{"formula": "Hf0.5Zr0.5O2:Ba (Pca2₁, 3.12% cation-site substitution, 1.56% of O sites vacant for charge balance)", "case": "(001) film biaxially strained by +3%, one Zr16Hf15BaO63 SQS, P reversal in 32 f.u., lowest path found, path unconstrained", "xc": "PBEsol", "remark": "not checked against measurements", "activation barrier for ferroelectric switching [meV per formula unit]": 34.5}
{"formula": "polar orthorhombic (Pca21) HfO2 with Al on 12.5% of the cation sites and W on 6.25% of the cation sites", "case": "stress-free, one quasi-random Hf26Al4W2O64 cell, lowest unconstrained path found for polarization reversal in 32 formula units", "xc": "LDA", "remark": "not checked against measurements; the path passes a structure below both polar states; its saddle is one of uniform reversal", "activation barrier for ferroelectric switching [meV per formula unit]": 5.8}
{"formula": "polar orthorhombic (Pca21) HfO2 with In on 6.25% of the cation sites and compensating vacancies on 1.56% of the O sites", "case": "(111) film at +2% biaxial strain, one quasi-random Hf30In2O63 cell, lowest unconstrained path found for polarization reversal in 32 formula units", "xc": "HSE06 on r2SCAN+rVV10 geometries", "remark": "not checked against measurements", "activation barrier for ferroelectric switching [meV per formula unit]": 30.9}
{"formula": "HfO2 (polar orthorhombic, No. 29) doped with Ba and Mo on 6.25% and 6.25% of the cation sites respectively", "case": "zero stress, single Hf28Ba2Mo2O64 SQS, lowest-energy unconstrained switching path found, 32 f.u. reversed", "xc": "PBEsol", "remark": "not checked against measurements; the saddle is unconfirmed", "activation barrier for ferroelectric switching [meV per formula unit]": 6.7}
{"formula": "wurtzite-type AlN with lithium substituted on 2.08% and silicon on 4.17% of the cation sites", "case": "zero stress, single Al45Si2LiN48 SQS, lowest-energy unconstrained switching path found, 48 f.u. reversed", "xc": "r2SCAN", "remark": "not checked against measurements", "activation barrier for ferroelectric switching [meV per formula unit]": 84.3}
{"formula": "wz-ZnO with Al and compensating vacancies on 4.17% and 2.08% of the cation lattice sites, respectively", "case": "zero stress, single Zn45Al2O48 SQS, lowest-energy unconstrained switching path found, 48 f.u. reversed", "xc": "r2SCAN", "remark": "not checked against measurements", "activation barrier for ferroelectric switching [meV per formula unit]": 47.7}
{"formula": "HfO2 (polar orthorhombic, No. 29) doped with Al and Nb on 6.25% and 6.25% of the cation sites respectively", "case": "(001) film biaxially strained by 0%, one Hf28Al2Nb2O64 SQS, P reversal in 32 f.u., lowest path found, path unconstrained", "xc": "HSE06 on r2SCAN+rVV10 geometries", "remark": "not checked against measurements", "activation barrier for ferroelectric switching [meV per formula unit]": 35.6}
{"formula": "cation-deficient wurtzite Al0.75Sc0.25N with 2.08% of cation sites vacant to compensate O on 6.25% of anion sites", "case": "(0001) film biaxially strained by +3%, one Al35Sc12N45O3 SQS, P reversal in 48 f.u., lowest path found, path unconstrained", "xc": "LDA", "remark": "not checked against measurements", "activation barrier for ferroelectric switching [meV per formula unit]": 46.7}
{"formula": "wurtzite Al0.67Sc0.33N with Zn on 2.08% of the cation sites and Si on 2.08% of the cation sites", "case": "stress-free, one quasi-random Al30Sc16SiZnN48 cell, lowest unconstrained path found for polarization reversal in 48 formula units", "xc": "LDA", "remark": "not checked against measurements", "activation barrier for ferroelectric switching [meV per formula unit]": 58.3}
{"formula": "polar orthorhombic (Pca21) ZrO2 with Al on 12.5% of the cation sites and compensating vacancies on 3.12% of the O sites, with the dopants filling adjacent cation planes in turn, normal to the polar phase's a axis", "case": "stress-free, Zr28Al4O62 cell, lowest unconstrained path found for polarization reversal in 32 formula units", "xc": "PBEsol", "remark": "not checked against measurements; the polar phase is strongly distorted", "activation barrier for ferroelectric switching [meV per formula unit]": 38.6}
{"formula": "polar orthorhombic (Pca21) Hf0.75Zr0.25O2 with Y on 12.5% of the cation sites and compensating vacancies on 3.12% of the O sites", "case": "stress-free, one quasi-random Hf21Zr7Y4O62 cell, lowest unconstrained path found for polarization reversal in 32 formula units", "xc": "HSE06 on r2SCAN+rVV10 geometries", "remark": "not checked against measurements; its saddle is one of uniform reversal", "activation barrier for ferroelectric switching [meV per formula unit]": 30.6}
{"formula": "ZrO2:In (Pca2₁, 6.25% cation-site substitution, 1.56% of O sites vacant for charge balance)", "case": "(111) epitaxial film, biaxial strain of -2%, alloy modelled by one Zr30In2O63 SQS, spatially uniform switching via a tetragonal structure", "xc": "r2SCAN", "remark": "not checked against measurements", "activation barrier for ferroelectric switching [meV per formula unit]": 23.2, "end-point energy difference of the switching path (final minus initial) at fixed dopant arrangement [meV per formula unit]": 6.6, "spontaneous polarization Ps (half the switched charge along c) [μC/cm2]": 50.4}